RbNaCu2O4 (P21/m) by r²SCAN+rVV10 -> density 3.99 g/cm³, energy above competing phases 22 meV/atom, cohesive energy 3.85 eV/atom
NiBi3 (Pnma) by r2SCAN -> density 10.31 g/cm³, energy above competing phases 26 meV/atom, cohesive energy 2.85 eV/atom, states at Fermi level 0.58 per eV per atom [experiment: density = 10.9 g/cm³ (single crystal, X-ray density, X-ray diffraction)]